First-principles data

Formula; Symmetry; Case; Method; Remark; Result
TS1 structure on the aqueous-phase pathway for Ge–O scission of Ge(SiH3)3-OH (a molecular model of SiGe) by the HF2⁻ anion; -; "3 further explicit waters, etchant at 1 mol/L, associative path; at this point: Ge-F forms and 2 H transfers"; B3LYP-D4/C-PCM; -; "Ge-O distance (bond to the leaving group) 2.068 Å; magnitude of the imaginary frequency 800 cm-1; Ge-F distance (forming bond) 2.183 Å; angle between the forming bond and the bond to the leaving group 177 degrees"
beta-Ga2O3; -; Li dopant on a Ga site adjacent to a Si dopant on a Ga site (Li_Ga–Si_Ga), charge 0, at a 4-fold site of Ga, C1 symmetry, local vibrational mode: the 3rd highest of 3, mainly a stretch of O-Si; RPBE at r2SCAN's lattice; "its lab check passed, but had no case like this; may lie within the host's longitudinal optical band"; harmonic wavenumber 825 cm-1
*Ir(CH2CHCH2)3 → *Ir(CH2CHCH2)2(CH2CHCH) + *H over Ir(100); -; -; RPBE//rev-vdW-DF2; -; "activation barrier from the adsorbed reactant 0.55 eV; energy of the transition state relative to the gas-phase reactant 0.34 eV"
InP; No. 216; lattice P atom given an initial recoil energy, primary knock-on atom with 4 bonds to In, given 15.7 eV of kinetic energy along [0.17 -1 0.01], 48° from head-on with a bonded neighbor, aimed 1.7 Å wide of the In atom 4.6 Å ahead, one 144-atom simulation at 0 K; HSE06 on r2SCAN geometries; not checked against measurements; energy stored in the relaxed damage 5.06 eV
melt-quenched amorphous InGaZnO4 (quench rate 3 K/ps); -; "In atom (bonded to 6 O; 3.66 Å from the defect) at interstitial H (charge +1; as a hydroxyl; nearest metals Zn at 2.3 Å, Zn at 2.4 Å, Zn at 2.5 Å, Ga at 2.6 Å and In at 2.9 Å)"; LAK on r2SCAN geometries; "such values missed their lab check, which had only other elements; a learned potential made the glass; includes a lasting rearrangement of the glass"; quadrupole coupling C_Q of ¹¹⁵In 115 MHz
α-cristobalite SiO2(101) with 2.4 OSiMe3 and 2.4 OH per nm²; -; "C atom (in a molecule with no bond to the surface; bonded to 2 H and 2 C; one of 2 alike) of intact adsorbed BuOH, coverage 0.61 per nm²"; HSE06 ΔSCF on r2SCAN+rVV10 geometries; "not checked against measurements; one of several forms of this termination"; core-level C 1s binding-energy shift (relative to C bonded to 2 H and 2 C in gaseous BuOH, a mean over 2 such atoms) -1.04 eV
hydroxylated, reconstructed tetragonal SrTiO3(001) with a SrO termination, twofold Sr-bridging OH and lattice OH, following replacement of 1.7 OH per nm² by Cl; -; removal of one surface atom as SrCl2(g), periodic surface cell, 1.21 nm² in area; HSE06//r2SCAN+rVV10; "not checked against measurements; an upper bound"; removal energy (at the easiest site found, with any ligands taken from the surface) 3.96 eV
ZrSi2; No. 63; interstitial S atom (S_i), metastable kick-out configuration, S on an Si site with the Si atom pushed out, 3 Si and 4 Zr neighbours, Si relaxed off-lattice, 0.42 Å from nearest ideal Si site; r²SCAN; -; "Bader charge of S -1.20 e; Bader volume of S 18.8 Å³"
NbN; No. 225; compressive loading in the [111] direction, uniaxial stress state; r²SCAN; in r2SCAN the structure is unstable, or nearly so, even before it's strained; "strain energy (at 12% compressive strain) 135.6 meV/atom; strain energy (at 14% compressive strain) 185.7 meV/atom; strain energy (at 16% compressive strain) 239.1 meV/atom; strain energy (at 17.3% compressive strain) 276.2 meV/atom; strain energy (at 18% compressive strain) 295.5 meV/atom; strain energy (at 19% compressive strain) 323.8 meV/atom"
interstitial H at the Σ9 (221)[1-10] symmetric tilt grain boundary in diamond-cubic Si; -; most stable interstitial site, charge -1, one solute atom per 1.33 nm²; r²SCAN; "not checked against measurements; no finite-size charge correction; its zero is rough, as the thin grains aren't like the bulk"; segregation energy from an interstitial site in bulk Si (negative if bound) -0.26 eV
amorphous phase of In-Ga-Zn-O with 2:1:1 cation stoichiometry; -; "In atom (bonded to 6 O; 3.85 Å from the defect) at an O vacancy holding two H (charge 0; as two H on metals; the missing O was bonded to 1 In, 2 Ga and 1 Zn; nearest metals Ga at 1.7 Å, Zn at 1.8 Å, In at 2.2 Å, Ga at 3.1 Å and In at 3.7 Å)"; HSE06 on r2SCAN geometries; "such values missed their lab check, which had only other elements; a learned potential made the glass"; quadrupole coupling C_Q of ¹¹⁵In 110 MHz
gaseous Pt(CH3)2(cod)Cl2; -; cod: 1,5-cyclooctadiene; ωB97X-D3(BJ); "a species has a lower, rearranged form; a species has a lower isomer"; dipole moment 8.25 D
gaseous TiEt4; -; name: tetraethyltitanium; ωB97M-V without VV10//ωB97X-D3(BJ); -; dipole moment 0.06 D
t-HfO2 (100) slab in vacuum (P42/nmc, 8 cation layers); -; both surfaces with 1 × (2 F in place of one O) per 37 Å² cell each, indexed to a 3.6 Å × 3.6 Å × 5.2 Å cell; HSE06 on r2SCAN+rVV10 geometries; "this method missed its lab check; it may have no barrier to the lower form; only metastable; the k-mesh can miss a band edge"; ionisation energy (from the bulk band edge, mean of both faces) 9.15 eV
SiO2-on-silicon system with (001) substrate orientation; -; "Si dangling bond (backed by two Si and one O) with P in place of the Si (charge 0; 1.1 Å into the Si from the interface; nearest its centre are P at 0.0 Å, O at 1.6 Å and Si at 2.3 Å) in a stack"; PBEsol on HSE06 geometries; "atoms' shifts narrowly missed their lab check; one small model of the interface"; "initial-state Si 2p binding-energy shift caused by the defect (mean over 3 atoms 3.8 Å from the defect's centre, the higher in value of 2 sorts there) 0.03 eV; initial-state O 1s binding-energy shift caused by the defect (one atom 3.9 Å from the defect's centre) -0.01 eV; initial-state O 1s binding-energy shift caused by the defect (one atom 4.1 Å from the defect's centre) 0.05 eV; initial-state O 1s binding-energy shift caused by the defect (mean over 2 atoms 4.3 Å from the defect's centre) -0.01 eV; initial-state Si 2p binding-energy shift caused by the defect (one atom 4.4 Å from the defect's centre) 0.02 eV"
gas-phase abstraction SiH(N(CH3)2)3 + Cl → Si(N(CH3)2)3 + HCl; -; -; ωB97X-D3(BJ); -; "Si-H distance (reacting bond in the first reactant) 1.49 Å; Si-H Mayer bond order (reacting bond in the first reactant) 0.97; Hirshfeld charge on the Si in the first reactant 0.41 e"